Crystal	Space group	Functional	Remark	Result
GaBP2	P3m1	TASK	-	m_h* (harmonic average over directions) 0.322 m₀
SrPdF6	Fm-3m, no. 225	HSEsol	doubtful	m_h* (harmonic average over directions) 5.385 m₀
AlInGaAsP2	C2221	SOGGA	-	m_h* (harmonic average over directions) 0.218 m₀; isotropic shear modulus μ (Hill approximation) 38.93 GPa; VRH-averaged elastic modulus E 99.80 GPa; highest zone-center phonon frequency of the computed cell 424.0 cm⁻¹; enthalpy of mixing ΔH_mix from the I-4m2 end members In2GaAsP2 and Al2GaAsP2 -1.383 meV atom⁻¹; ν_VRH 0.282
Cd2Al2S2Se3	P-3m1	PBEsol+D3(BJ)	-	m_h* (harmonic average over directions) 0.425 m₀; isotropic shear modulus μ (Hill approximation) 22.34 GPa; VRH-averaged elastic modulus E 58.46 GPa; elastic tensor component C11 96.21 GPa; elastic tensor component C12 43.70 GPa
ordered MgS0.8Se0.2	R3m, no. 160	mTASK	-	m_h* (harmonic average over directions) 0.856 m₀
Sb2SeS3	Cm	HSE06+D3(BJ)	-	m_h* (harmonic average over directions) 0.400 m₀; highest zone-center phonon frequency of the computed cell 396.5 cm⁻¹; enthalpy of mixing ΔH_mix from the C2/m end members SbSe2 and SbS2 -5.173 meV atom⁻¹
Au2ZnCl4	I-4, no. 82	r2SCAN	-	m_h* (harmonic average over directions) 2.561 m₀; highest zone-center phonon frequency of the computed cell 277.1 cm⁻¹
MgZn5Se6	Cm	r2SCAN	-	m_h* (harmonic average over directions) 0.338 m₀; highest zone-center phonon frequency of the computed cell 311.1 cm⁻¹; enthalpy of mixing ΔH_mix from the R3m end members MgSe and ZnSe 8.549 meV atom⁻¹
CdSb2	Pna21, no. 33	GAM	-	m_h* (harmonic average over directions) 0.385 m₀; highest zone-center phonon frequency of the computed cell 163.9 cm⁻¹
ordered NaIn0.5Ga0.5Se2	I-4, no. 82	PBEsol	-	m_h* (harmonic average over directions) 0.468 m₀; isotropic shear modulus μ (Hill approximation) 7.78 GPa; VRH-averaged elastic modulus E 21.24 GPa; highest zone-center phonon frequency of the computed cell 248.4 cm⁻¹; enthalpy of mixing ΔH_mix from the I-42d end members NaGaSe2 and NaInSe2 1.566 meV atom⁻¹; ν_VRH 0.365
Ti3Pt3Ge2Pb	I-4m2, no. 119	r2SCAN	-	m_h* (harmonic average over directions) 0.588 m₀
CsSrGaCl6	P312, no. 149	PBEsol+D3(BJ)	doubtful	m_h* (harmonic average over directions) 8.160 m₀